Computed values

Calculations on Ga on Al's site next to a vacancy of O in θ-Al2O3 (C2/m) (charge -1, spin 1/2, on the Al site with 4 O at a mean 1.77 Å and the O site with 3 Al at a mean 1.79 Å, about C1 symmetry, nucleus: Al with 5 O at 1.89 to 2.05 Å, with the most spin) with PBEsol on HSE06 geometries (remark: the isotropic part lacks core polarization) yield an isotropic ²⁷Al hyperfine coupling a of 621 MHz and an axial ²⁷Al hyperfine coupling b (A∥ = a + 2b) of 18.3 MHz.
With HSE06, we obtain for Al-site Co in wurtzite AlN (charge +1, spin 5/2, about C3v symmetry, nucleus: Al with 4 N at 1.88 to 1.94 Å, 3.1 Å from the atom with the most spin, mean of 3 alike) (remark: the isotropic part lacks core polarization) an isotropic ²⁷Al hyperfine coupling a of 1.16 MHz and an axial ²⁷Al hyperfine coupling b (A∥ = a + 2b) of 0.88 MHz.